First-principles data

| Formula | Space group | Case | Method | Remark | Result |
|---|---|---|---|---|---|
| LiAuH2 | R-3m | -3% uniaxial strain along [11-20] | vdW-DF2 | - | min. optical phonon freq. at Γ (imag. as negative) 136.7 cm^-1 |
| Ca2 Ni1 Pd1 Zn1 | Imm2, orthorhombic | +3% biaxial strain in the (001) plane | HSE06 | - | V/N 21.3 Å3/atom |
| Al3 Ti2 Zn1 | P6₃/mmc, hexagonal | - | PBEsol | - | V/N 15.3 Å3/atom |
| Be3 Mg3 Se4 Te2 | P3m1, trigonal | - | PBEsol | - | min. optical phonon freq. at Γ (imag. as negative) 25.27 cm^-1 |
| ordered Sr₀.₇₅Ca₀.₂₅Se₂ | P2, monoclinic | +1.6% uniaxial strain along [001] | PET-MAD-S 1.6+D3(BJ) (machine-learned potential) | without LO-TO splitting | highest optical phonon frequency at Γ 256 cm^-1 |
| Cl2 H1 K1 | C2/c, monoclinic | - | PBEsol | - | Debye temperature from elastic wave velocities 163.2 K |
| Al2 Ga1 N2 P1 | I4̄m2, tetragonal | - | PBEsol | - | bulk modulus B0 142 GPa |
| Cd1 Pb3 S1 Se3 | Imm2, orthorhombic | -0.5% biaxial strain in the (001) plane | r2SCAN+rVV10 | - | V/N 26.7 Å3/atom |
| La1 N1 Rh2 Si2 | I4/mmm, tetragonal | +4.5% biaxial strain in the (100) plane | PBEsol | - | N(E) within ~0.2 eV of EF 0.474 states/eV per atom; E(ε) − E(0) 49.49 meV per atom; mean in-plane stress σ∥ (positive = tensile) 10.27 GPa |
| C2 Cu1 Na1 | P4/mmm, tetragonal | +0.5% uniaxial strain along [100] | PBEsol | - | E(ε) − E(0) 0.049 meV per atom; σ (uniaxial, tension positive) 0.185 GPa |
| Ga2 In1 Mg2 Ru1 | C2/m, monoclinic | - | r2SCAN | doubtful: the cell and its end members may not have kept one structure | enthalpy of mixing ΔH_mix from the R3̄m end members Mg₂RuGa₃ and Mg₂RuIn₃ 22.54 meV per atom |
| Rh4Bi4Se3S | R3 | -0.8% uniaxial strain along [11-20] | r2SCAN | - | min. optical phonon freq. at Γ (imag. as negative) 79.42 cm^-1 |
| CsTaO3 | Pm-3m | - | HSE06 | - | V/N 13.8 Å3/atom |
| V5RhSi2 | P-4m2 | - | MACE-MPA-0 (machine-learned potential) | - | bulk modulus B0 195 GPa |
| Ag1 Au1 O4 Sr2 | C2/m, monoclinic | +1% biaxial strain in the (100) plane, other dimensions held | PET-OMat-S (machine-learned potential) | without LO-TO splitting | highest optical phonon frequency at Γ 530 cm^-1 |
| Br1 Cl5 Ge2 Sr1 | Cm, monoclinic | - | HSE06 | doubtful: it includes the strain energy of another functional's geometry | enthalpy of formation -1.32 eV per atom |
| Au1 Ti1 Zn1 | P4mm, tetragonal | - | PBEsol+DMFT | - | largest long-lived d-shell local moment in the paramagnetic state 0.514 μB; instantaneous d-shell moment (maximum over sites) 1.751 μB; m*/m_band 1.458 |
| Ta1 Zr5 | P6̄2m, hexagonal | - | EAM (force field) | without LO-TO splitting | highest optical phonon frequency at Γ 198 cm^-1 |
| Co1 Rh1 Sc1 Si2 | I4̄m2, tetragonal | - | SevenNet-l3i5 (machine-learned potential) | - | elastic stiffness c44 47.54 GPa; Poisson's ratio (Hill) 0.354; longitudinal acoustic velocity (polycrystalline average) 6.144 km s⁻¹; transverse elastic wave velocity in the polycrystal 2.919 km s⁻¹; Debye temperature from elastic wave velocities 398.5 K |
| Cu2 Mg1 S2 Se2 Ti1 | Fmm2, orthorhombic | - | r2SCANh | - | calculated band gap Eg 1.60 eV |
| Rb2SCl6 | Fm-3m | +1% uniaxial strain along [111] | HSE06+BSE | - | Eb (lowest direct exciton) 1.048 eV; lowest bright exciton energy 2.403 eV |
| CuHg2GaSe4 | I-4 | - | HISS+SOC | - | electron effective mass 0.08 m₀ |
| Cu1 In1 Se4 Si1 | I4̄, tetragonal | - | PBEsol | - | min. optical phonon freq. at Γ (imag. as negative) 62.11 cm^-1 |
| potassium lutetium sulfide | R3̄m, rhombohedral | - | r2SCAN | - | min. optical phonon freq. at Γ (imag. as negative) 109.3 cm^-1; Tr(κL)/3 at 300 K 5.134 W/m-K; lattice thermal conductivity perpendicular to the c axis at 300 K 6.257 W/m-K; phonon thermal conductivity along the c-axis at 300 K 2.888 W/m-K; orientation-averaged phonon thermal conductivity at 300 K for isotopically pure material 5.162 W/m-K |
| Li1 Pt1 Ti1 Tl1 | F4̄3m, cubic | - | MACE-MPA-0 (machine-learned potential) | - | V/N 16.4 Å3/atom |
| Mg2CdZnTe4 | Cm | - | PBEsol | - | longitudinal acoustic velocity (polycrystalline average) 3.504 km s⁻¹; transverse elastic wave velocity in the polycrystal 1.705 km s⁻¹; Debye temperature from elastic wave velocities 179.3 K |
| Be5Zn | F-43m | - | PBEsol | - | electrical resistivity at 300 K 11.6 uOhm cm |
| Pb2Sn2SeSTe2 | Pm | - | LDA | - | min. optical phonon freq. at Γ (imag. as negative) 22.75 cm^-1 |
| Ag1 Pd1 | P6̄m2, hexagonal | - | BEEF-vdW | - | enthalpy of formation -0.06 eV per atom |
| ordered In₀.₂Ga₀.₈Sb | R3m, rhombohedral | -1.2% biaxial strain in the (0001) plane | r2SCAN | - | V/N 29.5 Å3/atom |
| Be1 Cd1 Sb4 Sn2 | I4̄, tetragonal | - | PET-OMAD-S (machine-learned potential) | - | bulk modulus B0 44 GPa |
| Ge1 O4 Ti1 | Cmmm, orthorhombic | on the lattice of GeSiO4 | DD-PBE0 | - | calculated band gap Eg 3.27 eV |